reaction Mo(N(CH3)2)4(g) + 4 CH3OH(g) → Mo(s) + 4 HCN(g) + 4 CO(g) + 12 H2(g) + 4 CH3(g)
functional: r2SCAN+rVV10//rev-vdW-DF2
remark: this method missed its lab check, putting depositions too far uphill
ΔE_el for the reaction: 20.65 eV
Gibbs reaction energy at 200 °C, all gases at 1 bar each: 4.70 eV
Gibbs reaction energy at 300 °C, all gases at 1 bar each: 2.10 eV
Gibbs reaction energy at 400 °C, all gases at 1 bar each: -0.54 eV